Computed values

We ran r²SCAN on PuPt5 (P6/mmm) and found that its shortest Pt–Pt bond length is 2.68 Å and its closest Pu–Pt contact distance is 3.09 Å. When HfZrSe4 (C2/m) is calculated with r2SCAN+rVV10, the closest Hf–Se contact distance is 2.67 Å and the closest Zr–Se contact distance is 2.69 Å. When ε-Au3In is calculated with r²SCAN, the closest Au–In contact distance is 2.92 Å. We ran r²SCAN on Zr3NbC4 (R-3m) and found that its closest Nb–C contact distance is 2.28 Å and its closest Zr–C contact distance is 2.33 Å. We ran r²SCAN on NZP-type CaTi4(PO4)6 and found that its closest P–O contact distance is 1.52 Å, its closest Ti–O contact distance is 1.87 Å and its closest Ca–O contact distance is 2.43 Å. When orthorhombic perovskite CaVO3 is calculated with r2SCAN+U, the closest V–O contact distance is 1.85 Å and the closest Ca–O contact distance is 2.33 Å. When NaGdS2 (R-3m) is calculated with r²SCAN, the closest Gd–S contact distance is 2.78 Å and the closest Na–S contact distance is 2.93 Å. We ran r2SCAN+rVV10 on Pd5SnSe2 (I4/mmm) and found that its closest Pd–Se contact distance is 2.50 Å and its closest Pd–Sn contact distance is 2.81 Å. We ran r²SCAN on CaV4O6 (Cmcm) and found that its closest V–O contact distance is 1.92 Å and its closest Ca–O contact distance is 2.30 Å. When zinc-blende BeTe is calculated with r²SCAN, the closest Be–Te contact distance is 2.45 Å. When Ag2ThI8 (C2/m) is calculated with r2SCAN+rVV10, the shortest I–I bond length is 2.73 Å, the closest Ag–I contact distance is 2.76 Å and the closest Th–I contact distance is 3.07 Å. We ran r2SCAN+rVV10 on TaBSe (R-3m) and found that its shortest B–B bond length is 1.87 Å, its closest Ta–B contact distance is 2.42 Å and its closest Ta–Se contact distance is 2.58 Å. When Bi3IrO7 (Cmcm) is calculated with r²SCAN, the closest Ir–O contact distance is 1.98 Å and the closest Bi–O contact distance is 2.26 Å. When MoTeSe (P-3m1) is calculated with r2SCAN+rVV10, the closest Mo–Se contact distance is 2.55 Å and the closest Mo–Te contact distance is 2.71 Å. We ran r2SCAN+rVV10 on PtTe (R-3m) and found that its closest Pt–Te contact distance is 2.60 Å. We ran r2SCAN+rVV10 on PuSnOSe2 (P4/nmm) and found that its closest Pu–O contact distance is 2.33 Å and its closest Sn–Se contact distance is 2.70 Å.